| compound | case | method | remark | tungsten–hydrogen bond length [angstrom] | shortest W–W bond length [angstrom] | longest W–W bond length [angstrom] |
|---|---|---|---|---|---|---|
| clean (110) surface of tungsten | surface W atom (bonded to H and 10 W; level with the adsorbate-free surface's top heavy atom; one of 2 alike) beside reacted PH3 (split into HP (on W) and 2 × H (on W)), coverage 0.88 per nm² | r²SCAN+rVV10 | other products may be lower | 1.90 | 2.68 | 3.16 |